Simulation summary

At the r2SCAN meta-GGA level, a random solid solution of Ga<sub>0.9</sub>Sc<sub>0.1</sub>TaO<sub>4</sub> (space group P2/c) shows a cell volume per atom of 10.7 A^3/atom.
At the r2SCAN meta-GGA level, a random alloy of Co0.233Rh0.767Al (space group Pm-3m) shows a cell volume per atom of 12.9 A^3/atom.
At the r2SCAN+rVV10 level, NiCoS<sub>4</sub> (space group C2/m) shows a cell volume per atom of 15.1 A^3/atom.
At the r2SCAN+U level, olivine-type CoPO<sub>4</sub> shows a cell volume per atom of 11.2 A^3/atom.
At the r2SCAN+rVV10 level, PbAtF (space group P4/nmm) shows a cell volume per atom of 27.8 A^3/atom.
At the r2SCAN+rVV10 level, Sr<sub>2</sub>RhSi (space group R3m) shows a cell volume per atom of 31.2 A^3/atom.
According to r2SCAN meta-GGA, Zr2Ir6B (space group Fm-3m) has a cell volume per atom of 14.6 A^3/atom.
According to r2SCAN+rVV10, PdBrCl (space group P2<sub>1</sub>/c) has a cell volume per atom of 24.4 A^3/atom.